Computed values

r2SCAN+D3(BJ) gives the (100) surface of indium gallium aluminum nitride (In3GaAl2N6) (C2) (t_film = 14.9 Å) an E_vac − E_CBM of 4.2 eV.
DFT-PBEsol gives the (010) surface of cesium ruthenium oxide (Cs4RuO4) (C2/m) (t_film = 6.6 Å) an E_vac − E_CBM of 0.8 eV.
DFT (LDA) gives the (11-20) surface of magnesium lead fluoride (Mg2PbF6) (P-31m) (t_film = 10.6 Å) an E_vac − E_CBM of 2.7 eV.
HSE06+D3 predicts that a nanosheet of CaOBr (C2/m) (N = 2 layers) has an E_vac − E_CBM of 3.5 eV.
DFT-PBEsol gives the (010) surface of Sr2LuBiO6 (P21/c) (11.9 Å film) an E_vac − E_CBM of 4.7 eV.
DFT (LDA) predicts that a nanosheet of SnPtS2Se2 (C2/m) (layer count 1) (remark: doubtful) has an E_vac − E_CBM of 4.9 eV.
r2SCAN+rVV10 gives ordered Cd0.75Zn0.25Te (010) (Pmc2_1) (t_film = 15.6 Å) an E_vac − E_CBM of 3.8 eV.
DFT (LDA) gives the (11-20) surface of CaHSBr (P63mc) (4.3 Å film) an E_vac − E_CBM of 3.0 eV.
vdW-DF3-opt2 gives TlHF2 (100) (I4/mcm) (t_film = 14.6 Å) an E_vac − E_CBM of 3.5 eV.
PBEsol+D3(BJ) predicts that Ga6PAs5 (100) (C2) (t_film = 11.9 Å) has an E_vac − E_CBM of 4.1 eV.
DFT-r2SCAN gives BaAlGeF (101) (P4/nmm) (t_film = 11.6 Å) an E_vac − E_CBM of 2.1 eV.
DFT-PBEsol predicts that the (010) surface of CuCdAlS3 (Cm) (5.7 Å film) has an E_vac − E_CBM of 4.3 eV.
r2SCAN+rVV10 predicts that the (11-20) surface of Ga3BN3P (P3m1) (7.9 Å film) has an E_vac − E_CBM of 4.0 eV.
AM05 gives CuBiSF2 (110) (Cmcm) (t_film = 3.7 Å) an E_vac − E_CBM of 3.2 eV.
rev-vdW-DF2 gives the (001) surface of calcium magnesium sulfide (CaMgS2) (Cmcm) (t_film = 16.4 Å) an E_vac − E_CBM of 2.4 eV.
DFT-PBEsol gives the (100) surface of tin telluride (Sn2Te5) (C2/m) (t_film = 11.7 Å) an E_vac − E_CBM of 4.0 eV.
optB88-vdW gives a sheet of WMoS4 (Cmm2) (2 layers) an E_vac − E_CBM of 4.3 eV.
MS0 gives the (010) surface of indium gallium aluminum antimonide (InGa4AlSb6) (Cm) (t_film = 13.1 Å) an E_vac − E_CBM of 3.9 eV.
PBEsol+D3(BJ) predicts that α-Sn (311) (Fd-3m) (9.9-Å-thick slab passivated with hydrogen) has an E_vac − E_CBM of 4.1 eV.
HSE06+D3 gives a nanosheet of InSbS (C2/m) (N = 4 layers) an E_vac − E_CBM of 3.6 eV.
DFT-PBEsol gives Zr2TiGeO8 (100) (Imm2) (t_film = 9.9 Å) an E_vac − E_CBM of 5.3 eV.
DFT-HSE06 gives In2Al3P2As3 (100) (C2) (t_film = 13.6 Å) an E_vac − E_CBM of 3.2 eV.
TM predicts that the (101) surface of Hg2SiTe4 (I-42m) (16.7 Å film) has an E_vac − E_CBM of 4.1 eV.
HISS gives Ba2CdAsBi (110) (Cmc2_1) (t_film = 13.7 Å) an E_vac − E_CBM of 1.9 eV.
PBEsol+D3(BJ) gives KH2N (010) (P2_12_12) (t_film = 10.5 Å) an E_vac − E_CBM of 1.1 eV.
HISS predicts that MgAl2GeO6 (110) (C2/c) (t_film = 12.5 Å) has an E_vac − E_CBM of 3.7 eV.
SOGGA predicts that melilite-type Ba2CuGe2O7 (100) (t_film = 12.7 Å) has an E_vac − E_CBM of 3.9 eV.
DFT-HSE06 predicts that GaAl3As2Sb2 (11-20) (P3m1) (t_film = 8.3 Å) has an E_vac − E_CBM of 3.6 eV.
DFT-r2SCAN gives the (010) surface of copper zinc gallium selenide (CuZnGaSe3) (Cm) (t_film = 4.0 Å) an E_vac − E_CBM of 3.4 eV.
HLE16 gives the (11-20) surface of francium potassium chloride (FrKCl2) (R-3m) (t_film = 11.7 Å) an E_vac − E_CBM of 1.4 eV.
DFT-PBEsol predicts that Cs3F2Cl (11-20) (P-3m1) (t_film = 11.0 Å) has an E_vac − E_CBM of 1.0 eV.
DFT (LDA) gives BeZn2SeTe2 (11-20) (P3m1) (t_film = 10.2 Å) an E_vac − E_CBM of 3.9 eV.